caesium tetrachlorocuprate (Cs2CuCl4) (Pnma, No. 62)
functional: r2SCAN+U+rVV10
compressional wave velocity vp: 2.68 km/s
transverse elastic wave velocity: 1.34 km/s
θ_Debye: 140 K

rock-salt silver monochloride
functional: vdW-DF3-opt2
compressional wave velocity vp: 3.33 km/s
transverse elastic wave velocity: 1.19 km/s
θ_Debye: 141 K
experiment: longitudinal speed of sound = 3.132 km/s (rock salt, 293 K, Hill average of single-crystal constants, ultrasonic pulse), transverse speed of sound = 1.206 km/s (rock salt, 300 K, Hill average of single-crystal constants, ultrasonic pulse), Debye temperature = 180 K (calorimetric, Debye fit near T = 0.3 theta)